With DFT-PBEsol, we obtain for the (11-20) surface of MoPd3 (space group R-3m) (11.0 Å film) a mean density of states in a window of roughly ±0.2 eV centred on EF of 1.000 states/eV per atom.
Calculations on an Al2AgTi(1 0 0) slab (space group #119) (3.9 Å thin film) with r2SCAN+SOC yield a mean density of states in a window of roughly ±0.2 eV centred on EF of 1.268 states/eV per atom.
Calculations on the (10-11) surface of Hf2Zr3N4 (space group P-3m1) (8.2 Å film) with DFT (r2SCAN) yield a mean density of states in a window of roughly ±0.2 eV centred on EF of 0.370 states/eV per atom.
With PBEsol+SOC, we obtain for TiVAl2 (space group P4/mmm) a mean density of states in a window of roughly ±0.2 eV centred on EF of 0.744 states/eV per atom.
With DFT-PBEsol, we obtain for RhZnF6 (space group #148) a mean density of states in a window of roughly ±0.2 eV centred on EF of 0.825 states/eV per atom, a spin polarization P close to the Fermi level of -95.31 % and a largest on-site spin moment of 0.571 μB.
Calculations on a GaRuMg2(10-10) slab (space group #194) (7.5 Å thin film) with optB88-vdW yield a mean density of states in a window of roughly ±0.2 eV centred on EF of 0.469 states/eV per atom.
Calculations on Ni2Rh4Ti2B (space group #139) with r2SCAN+rVV10 yield a mean density of states in a window of roughly ±0.2 eV centred on EF of 0.632 states/eV per atom.
Calculations on Zn2Au3Ti (space group #123) with WC yield a mean density of states in a window of roughly ±0.2 eV centred on EF of 0.485 states/eV per atom, a spin polarization P close to the Fermi level of 6.34 % and a largest on-site spin moment of 0.776 μB.